1L-HfSe2 on polar 1L-CuBiP2Se6, (√3×√3)R30° on (1×1), polar layer strained to fit, with HfSe2 on its Cu-free face and its dipole pointing away from that face
functional: rev-vdW-DF2
remark: not checked against measurements; sensitive to the choice of valence shells
interlayer binding energy per unit area: 18.91 meV/Å^2
vertical distance between the nearest atomic planes of adjacent layers: 3.120 Å

the reaction Ru(tmm)(CO)3* → Ru(CO)3* + tmm* on Al-terminated RuAl(100) precovered with 5.0 C2H5 per nm², 1.61 nm² cell, tmm: trimethylenemethane
functional: optB88-vdW//rev-vdW-DF2
remark: the same calculation in rev-vdW-DF2 missed its lab check on clean surfaces' barriers; DFT didn't follow the whole path; it binds differently on the clean surface; the clean surface's value is doubtful
ΔE_TS relative to the clean surface (gas-phase reference for both): 2.56 eV

amorphous Ga-Zn oxide (Ga:Zn = 5:1), Zn atom (bonded to 5 O; 2.60 Å from the defect) at interstitial H (charge -1; as a hydroxyl; nearest metals Ga at 2.4 Å, Ga at 2.5 Å, Ga at 2.5 Å, Ga at 2.6 Å and Zn at 2.6 Å)
functional: HSE06 on r2SCAN geometries
remark: such values missed their lab check; a learned potential made the glass; metals trap two of the electrons; includes a lasting rearrangement of the glass
⁶⁷Zn quadrupolar coupling constant C_Q: 18.7 MHz

cristobalite-like germanium diselenide [I-42d, no. 122], interstitial palladium
functional: r2SCAN+rVV10 with HSE06 band edges
remark: a lower state may be missing; less sure for a partly filled d or f shell
transition level ε(+/0) measured from the VBM: 0.97 eV
transition level ε(+/0) measured down from the CBM: 1.41 eV

Si3H8 adsorbed on Si-terminated tetragonal WSi2(112) precovered with 14.5 Si per nm², 1.24 nm² cell
functional: RPBE//rev-vdW-DF2
remark: the same calculation in rev-vdW-DF2 missed its lab check on clean surfaces; the surface itself rearranges; the layer rearranges into a lower form than its reference; an adsorbed state may be short-lived; the search may have missed a lower arrangement of the layer
adsorption energy E_ads (negative = bound): 0.13 eV
adsorption energy difference from the bare surface (positive if weaker): -0.15 eV

gas-phase dissociation AsCl2(OiPr)⁻ → AsCl2⁻ + OiPr
functional: ωB97M-V//ωB97X-D3(BJ)
remark: not checked against measurements; a ground state's spin is unsure
dissociation energy at 0 K: 2.82 eV

a Ge dangling bond (backed by two Ge and one O) near the interface of Al2O3 on Ge(001), 0.9 Å into the Ge from interface 1, the upper (001) face of Ge against Al2O3, total charge -1, reaction: Ge-H + H in a bond of the channel → bare Ge + H2
functional: HSE06
remark: one path at one site in one model; not checked against measurements
activation energy for the reverse reaction, E_a,r: 1.60 eV

gas-phase silyl-transfer TS leading from the reactants IrCl(CO)3 and SiHCl3 to the products Ir(SiCl3)(CO)3 and HCl, singlet channel, step 2 out of 2
functional: ωB97X-D3(BJ)
H-Cl internuclear distance for the bond formed in going from reactants to products: 1.48 Å
H–Cl Mayer BO (bond made in the reaction): 0.58

reaction NiCp(NO)* → Ni(Cp)* + NO* on Ni/Si-terminated NiSi(111) precovered with 5.2 CH3 per nm², A = 1.16 nm²
functional: harmonic transition-state theory on optB88-vdW//rev-vdW-DF2
remark: the same calculation in rev-vdW-DF2 missed its lab check on clean surfaces' barriers; the layer rearranges into a higher form than its reference, and a lower one may exist; an adsorbed state may be short-lived; may be too fast, as any rise to the separated fragments isn't counted
log10 k_fwd (s⁻¹) at 200 °C: 9.0
log10 k_fwd (s⁻¹) at 300 °C: 9.6
log10 k_fwd (s⁻¹) at 400 °C: 10.0

indium gallium oxide (amorphous, 3 In per 1 Ga), O atom (bonded to 3 In; 2.71 Å from the defect) at an O vacancy (charge 0; the missing O was bonded to 4 In; nearest metals In at 1.7 Å, In at 2.2 Å, In at 2.4 Å, In at 2.8 Å and In at 3.3 Å)
functional: r2SCAN
remark: such values missed their lab check; a learned potential made the glass; it may ionize in a larger cell
nuclear quadrupole coupling constant C_Q of ¹⁷O: 4.83 MHz
η (EFG): 0.10

the aqueous equilibrium [Sc(H2PO4)(H2O)5]²⁺ ⇌ [Sc(HPO4)(H2O)5]⁺ + H⁺, ligand, in any protonation state: phosphate
functional: PBE0-D3(BJ)/SMD//B3LYP-D4 with 12 explicit outer waters
remark: the same calculation in ωB97M-V/SMD missed its lab check; the method's mean absolute error on like measurements is 2.2 log units
acid dissociation constant (pKa) at 25 °C: 2.4

lone Au adatom on TiN(111) with F filling all the sites that the next N layer would occupy
functional: r2SCAN+rVV10
remark: this method missed its lab check on metal adatoms; the adatom is metastable, as it's lower once it enters or rearranges the surface; an idealized termination
adatom binding energy relative to the free atom (negative = bound): -0.508 eV

Si(100)-(2×1):Br with Br–Si–Si–Br dimers, In atom (in C2H6In; bonded to 2 C, and to Br of the surface) of reacted InMe3 (split into C2H6BrIn (with Br from the slab, with no bond to the surface) and CH3 (on Si)), surface coverage 0.85 nm⁻²
functional: HSE06 ΔSCF on r2SCAN+rVV10 geometries
remark: its lab check passed, but had no case like this; its calibration, in a metal, may not carry over; other products may be lower
binding energy E_b of the indium 3d5/2 level with respect to the vacuum level of the surface without adsorbates (calibrated to one measured line): 449.91 eV

gaseous NbCl4(OiPr)⁻, doublet, anion of: tetrachloro(isopropoxo)niobium
functional: ωB97X-D3(BJ)
maximum bond angle θ(Cl-Nb-O): 120 degrees

aqueous complexation of the [Sn(CH3N5)(OH)(H2O)2]⁺ cation by the CH2N5⁻ anion to produce [Sn(CH2N5)(CH3N5)(OH)] + 2 H2O, ligand, in any protonation state: 5-aminotetrazolate
functional: r2SCAN-D4/SMD//B3LYP-D4 with no outer waters
remark: the same calculation in ωB97M-V/SMD missed its lab check; the method's mean absolute error on like measurements is 10.1 log units
binding constant expressed as log10 K at 25 °C: 6.1

amorphous 2:3:1 indium-gallium-zinc oxide, O atom (bonded to 2 In and 2 Ga; 2.61 Å from the defect) at interstitial H (charge -1; as H on metal; nearest metals Ga at 1.7 Å, In at 1.9 Å, Ga at 2.8 Å, Ga at 3.0 Å and Ga at 3.0 Å)
functional: r2SCAN
remark: such values missed their lab check; a learned potential made the glass; usually not the lowest form at this charge
nuclear quadrupole coupling constant C_Q of ¹⁷O: 2.04 MHz
η (EFG): 0.73

3C-SiC [F-43m], I on C's site, charge +3
functional: PBEsol (partly with r2SCAN force constants) + T-matrix
remark: not checked against measurements; the defect's scattering is probably a little low; a charged defect's resonance can depend on the cell's size; from a small supercell, whose images affect the defect strongly
lowest frequency of resonant phonon scattering, identified from phase shifts, sharp or broad: 3.7 THz

Ni adatom on Rh(111)
functional: PBEsol
remark: the same calculation in r2SCAN+rVV10 missed its lab check on metal adatoms
adatom binding energy relative to the free atom (negative = bound): -4.295 eV

AlN(10-10) with one OH on each surface Al atom and one H on each surface N atom, N atom (in C6H18N3Ti; bonded to 2 C and Ti; one of 3 alike) of the adsorbed product of the step O-H* + Ti(NMe2)4 → O-Ti(NMe2)3* + HNMe2, surface coverage 1.08 nm⁻²
functional: HSE06 ΔSCF on r2SCAN+rVV10 geometries
remark: not checked against measurements; the surface is metastable, as it has a lower form; the product may have lower forms
N 1s core-level shift with respect to N bound to 2 C and Ti in gaseous Ti(NMe2)4: 0.01 eV

(0001)-oriented α-Al2O3 with a hydroxylated surface (15.3 bridging OH sites/nm²), those unreacted O-H bonds that were held in place (16 per cell) around the step O-H* + RuCp2 → O-Ru(C5H5)* + CpH, simulation cell of 1.4 nm²
functional: finite-field PBEsol
remark: not checked against measurements; each bond is taken as a local mode
summed IR stretch intensity (before the step, E ⊥ surface): 96 km/mol

iridium oxide [P4_2/mnm, no. 136], interstitial chromium (Cr_i) diffusion
functional: r2SCAN
remark: not checked against measurements
E_m along [001]: 0.27 eV
activation energy for migration in three dimensions: 2.04 eV
transition-state solution energy of Cr, highest saddle, vs. elemental bulk Cr: 0.79 eV

unmodified platinum (111), ordered monolayer of the amine C10H6F17N (R-NH2 → RNH2*, R = 1H,1H,2H,2H-perfluorodecyl), areal density 3.75 nm⁻², 1-molecule supercell
functional: rev-vdW-DF2
number of gauche defects in the tails: 0 per cell
number of adsorbate–surface bonds averaged over the molecules: 1 per molecule
adsorbate–substrate bond distance r(N–Pt): 2.18 Å

the gas-phase insertion Pt(CH3)3Cp + SiF2 → Pt(SiF2CH3)(CH3)2Cp
functional: PBE0-D3(BJ)//ωB97X-D3(BJ)
remark: the same calculation in ωB97M-V missed its lab check on transition metals' reaction enthalpies
enthalpy of reaction at 298 K: -297.6 kJ mol⁻¹

amorphous 10:1:1 indium-gallium-zinc oxide, O atom (neighbours Ga at 1.88 Å (which has 4 O), In at 2.10 Å (6 O), In at 2.25 Å (5 O), Zn at 2.44 Å (5 O); 3.33 Å from the defect) at an O vacancy (charge +2; the missing O was bonded to 3 In and 1 Ga; nearest metals Ga at 2.0 Å, In at 2.3 Å, In at 2.4 Å, In at 2.9 Å and In at 3.5 Å), convolved with a 1 eV broadening function, energies calibrated on the observed peak of ZnO
functional: r2SCAN with half a core hole
remark: such values missed their lab check; a learned potential made the glass; includes a lasting rearrangement of the glass
oxygen K-edge XAS onset (0.25 Mb cross-section threshold): 531.61 eV
O K-edge XAS centroid (528–548 eV): 538.38 eV
location of the 1st of 2 maxima in the O K-edge absorption cross-section: 533.7 eV
energy of the 2nd of 2 maxima in the oxygen K-edge X-ray absorption spectrum: 537.4 eV